Calculated properties

## amorphous InZnO_x (In/Zn = 2/1), O atom (bonded to 4 In at 2.18 to 2.26 Å), defect-free, quenched sample 4
LAK on r2SCAN geometries results
remark: such values missed their lab check; a learned potential made the glass
¹⁷O quadrupolar coupling constant C_Q: 1.79 MHz

## RhAl (CsCl prototype), Σ3 (112)[1-10] symmetric tilt grain boundary, Zn on Rh site, one solute atom per 0.87 nm²
DFT-PBEsol results
remark: not checked against measurements
lowest segregation energy, referenced to a substitutional site in bulk RhAl (negative values favour segregation): -1.03 eV

## Ru-on-Ru(0001) thermal ALD (Ru(η4-C4H6)(PhEt) → HI → H₂), doses: 10 Pa for 2 s then 100 Pa for 10 s then 100 Pa for 10 s, with 5 s purges, PhEt: ethylbenzene
a mean-field microkinetic model on optB88-vdW//rev-vdW-DF2 (worse than guessing on published processes) results
remark: this model missed its lab check; the precursor already loosens a ligand as it lands; the model has no sink for the precursor's carbon, so any that stays limits growth; no growth of Ru, with solid C favoured; that may be false, as this functional puts deposition too far uphill
net growth per cycle (GPC) of Ru at 100 °C: 0.011 atoms/nm²

## SiH₂I adsorbed on Ni/Si-terminated NiSi(111) precovered with 1.9 ethylcyclopentadienyl groups per square nanometre, 1.54 nm² cell
r2SCAN+rVV10//rev-vdW-DF2 results
remark: the same calculation in rev-vdW-DF2 missed its lab check on clean surfaces
energy of formation from SiH₄(g), HI(g) and H₂(g): -1.99 eV

## monolayer WSe₂, one impact of a neutral 25 eV Ar atom, incident along the normal, on a line that passes 1.12 Å from Se at the top and 1.16 Å from W 1.7 Å below the top, slab at 0 K
PBEsol molecular dynamics results
remark: not checked against measurements; one trajectory, not a mean
maximum depth d_max of Ar below the topmost host atom (negative above it): -0.50 angstrom
peak recoil energy among slab atoms: 5.90 eV

## La-doped tetragonal (P42/nmc) Hf₀.₂₅Zr₀.₇₅O₂ with La on 12.5% of cation sites and compensating vacancies on 3.12% of O sites, stress-free, one quasi-random Zr21Hf7La4O62 cell
DFT (LDA) results
remark: the same calculation in r2SCAN+rVV10 missed its lab check; the tetragonal cell is distorted, and is tetragonal only on average
orientationally averaged static dielectric constant, clamped cell: 32.9
lowest principal static κ at fixed strain: 29.6
intermediate principal value of the clamped static dielectric tensor: 31.9
largest principal static dielectric constant at fixed strain: 37.3

## scandium trialuminide (Pm-3m, no. 221), randomly distributed Ti_Sc substitutional defects, 12.0 per 100 lattice sites, or 48% of the Sc sites, atoms at rest, averaged over directions
LDA + Kubo-Greenwood on PBEsol geometries results
remark: the extrapolation to zero broadening is over 20% unsure
ρ_0: 15.7 micro-ohm cm
ρ_res/c (c = defect concentration): 1.3 μΩ cm per % of sites

## yttrium and tungsten co-doped Hf₀.₅Zr₀.₅O₂, monoclinic P21/c polymorph, 6.25% and 3.12% of cation sites respectively, stress-free, one quasi-random Zr15Hf14Y2WO64 cell
DFT-PBEsol results
remark: not checked against measurements
smallest pseudocubic lattice constant: 5.126 angstrom
intermediate pseudocubic lattice parameter: 5.204 angstrom
long-axis lattice parameter of the pseudocubic cell: 5.293 angstrom

## otherwise clean Si(001)-2×1 at ε∥ = +1.5%, reaction SiH2Cl* → SiHCl* + H* (decomposition of an adsorbed fragment; the group's H moves to a surface Si atom that is two bonds from its site) at the two atoms of one dimer (Si-SiH2Cl and Si-Cl), 2.44 nm² cell
transition-state theory on rev-vdW-DF2//r2SCAN+rVV10 results
remark: r2SCAN+rVV10 missed its lab check on barriers; a bare dimer is flat rather than buckled in some state; a spin crossing wasn't calculated; on this stretched face a flat dimer may be lower; the reference surface relaxed to a lower form
log10 of the rate coefficient for crossing the barrier, in s⁻¹, at 400 °C: 4.8
log10 of the rate coefficient for crossing the barrier, in s⁻¹, at 600 °C: 6.7
log10 of the rate coefficient for crossing the barrier, in s⁻¹, at 800 °C: 7.9
log10 of the rate coefficient for crossing the barrier, in s⁻¹, at 1000 °C: 8.7

## amorphous SiO2 of ordinary density, built by bond switching, reaction Si-O + H2 → Si-H + H-O of one molecule with one Si-O bond, at one 1.61 Å bond picked as typical, with the attacked Si bonded to 4 O, and the leaving O to 2 Si at an angle of 146° to the bond, in the product
r2SCAN+rVV10 results
remark: the glass is a bond-switching model
Bader atomic charge Q of the attacked silicon centre: 3.12 e
Bader charge q(O) of the leaving atom: -1.44 e
net atomic charge of the molecule's attacking H from Bader analysis: -0.65 e
AIM charge on the hydrogen atom being transferred: 0.64 e

## the gas-phase dissociative electron attachment e⁻ + MnCp(CO)(NH3) → MnCp(NH3)⁻ (as loosely held pieces) + CO
B2GP-PLYP-D3(BJ)//ωB97X-D3(BJ) results
remark: not checked against measurements; a ground state's spin is unsure; spin-contaminated
thermodynamic threshold energy at 0 K: -0.12 eV

## thermal ALD of Mo on Mo(111) from Mo(CH2CHCH2)Cp(CO)2, then O3, then H2, doses: 10 Pa for 2 s then 100 Pa for 10 s then 100 Pa for 10 s, with 5 s purges
a mean-field microkinetic model on r2SCAN+rVV10//rev-vdW-DF2 (worse than guessing on published processes) results
remark: this model missed its lab check; the precursor already loosens a ligand as it lands; the model has no sink for the precursor's carbon, so any that stays limits growth; saturation is unsure, as dense layers rebuild the surface; self-limited growth, with solid MoO2 favoured
net growth per cycle (GPC) of Mo at 300 °C: 0.45 atoms/nm²

## aqueous conversion of [TiCl2(OH)(H2O)3] (octahedral, doublet) to [TiCl2(OH)(H2O)2] (trigonal bipyramidal, doublet), balanced by liquid water
LC-ωPBE-D3(BJ)/SMD//B3LYP-D4 with no outer waters results
remark: not checked against measurements
standard Gibbs free energy change at 25 °C: 10.3 kJ/mol

## pristine monoclinic HfO₂(-111), surface O atom (bonded to 2 Hf, and to Zr of the adsorbate; 0.1 Å above the adsorbate-free surface's top heavy atom) beside intact adsorbed ZrCp(NMe2)3, coverage 0.76 per nm²
r2SCAN on r2SCAN+rVV10 geometries results
ground-state Bader charge of O: -1.31 e
atoms-in-molecules (AIM) charge on O with the core vacancy present and its charge counted: -0.80 e

## dissociation of adsorbed SiH₃Cl into SiH₂Cl* and H* on the Ru/Si-terminated (110) surface of CsCl-type RuSi at an extra Si precoverage of 14.4 nm⁻², 0.97 nm² cell
RPBE//rev-vdW-DF2 results
remark: it binds differently on the clean surface
transition-state energy relative to that on the clean surface, both referenced to the gas phase: 1.62 eV

## amorphous InGaO_x (In/Ga = 2/1), In atom (with a share of the trapped electrons; neighbours O at 2.17, 2.21, 2.26, 2.32 and 2.36 Å; nearest metal In at 2.87 Å; 2.81 Å from the defect) at interstitial H (charge -1; as a hydroxyl; nearest metals Ga at 2.4 Å, In at 2.5 Å, In at 2.7 Å, In at 2.7 Å and In at 2.8 Å)
HSE06 ΔSCF on r2SCAN geometries results
remark: not checked against measurements; a learned potential made the glass; metals trap two of the electrons, and in HSE06 such forms are almost never as stable as charge +1; without the cell's charged background, about 0.2 eV higher per unit of positive charge
In 3d XPS binding energy shift vs. the mean over In atoms in the defect-free film: -0.40 eV